First-principles data

According to DFT (PBEsol), V6AlGa (P-4m2) (-0.5% biaxial strain in the (001) plane) has a (001) out-of-plane strain of 0.805 %.

According to DFT (r2SCAN), RuRb3H6 (Fm-3m) (at 3 GPa) has a V/N of 15.4 Å³ per atom.

At the PBEsol+SOC level, RhFeBaO6 (P312) (at 1.5 GPa) (remark: doubtful) shows a D(E) averaged from about 0.2 eV below to about 0.2 eV above EF of 0.283 states/eV per atom, a max. atomic spin moment ms of 1.777 μB and a max. abs. orbital moment on a single atom of 0.014 μB.

According to DFT (PBEsol), Mo8Ti (I4/mmm) has an incompressibility of 259 GPa.

At the DFT (LDA) level, Zr4IrRh3As4 (P-43m) shows a hole effective mass mh* harmonically averaged over directions of 0.352 m_0.

At the DFT (LDA) level, VHfS3Te (P3m1) (+3% equibiaxial strain in (0001)) shows a magnetic moment per atom of 0.19 μB per atom.

According to PBEsol+SOC, MnNd2O4 (I4/mmm) has a magnetic moment per atom of 1.29 μB per atom.

At the r2SCAN+rVV10 level, Cr2Ti2HfN5 (R3m) (+1.6% equibiaxial strain in (0001)) shows a calculated band gap of 0.00 eV.

According to SOGGA, CuGe2As3 (Cc) (at 2 GPa) has a V/N of 21.0 Å³ per atom.

At the PET-OMat-S (machine-learned potential) level, Zn8SeTe7 (Pmm2) shows a GH of 20.85 GPa, an aggregate Young's modulus Y (VRH) of 54.00 GPa, a Poisson's ratio (Voigt–Reuss–Hill average) of 0.295, a polycrystalline longitudinal elastic wave velocity vl of 3.646 km/s, a shear sound speed (polycrystalline) of 1.967 km/s and a Debye temperature from elastic wave velocities of 213.3 K.

According to AM05, Sn4AgAu2 (R-3m) (at 6 GPa) has a calculated band gap of 0.00 eV.

At the PET-OMat-S (machine-learned potential) level, Co4Fe4SiGe3 (Cm) shows an incompressibility of 155 GPa.

At the rMS-RPBEl level, GaCd3In4Zr8 (I4/mmm) (-0.5% [001] uniaxial strain) shows a D(E) averaged from about 0.4 eV below to about 0.4 eV above EF of 0.720 states/eV per atom.

At the PET-OMat-S (machine-learned potential) level, monoclinic AgSbS2 (C2/c) (+1.2% equibiaxial strain in (100)) shows an E(ε) − E(0) of 0.594 meV per atom and a half-trace of the in-plane stress tensor (compression negative) of 0.321 GPa.

At the PET-MAD-S 1.6+D3(BJ) (machine-learned potential) level, CdLaCsTe3 (Cmcm) shows an E_form of -1.39 eV per atom.

At the HISS level, Bi2SnZr6 (P-62m) shows a calculated band gap of 0.00 eV.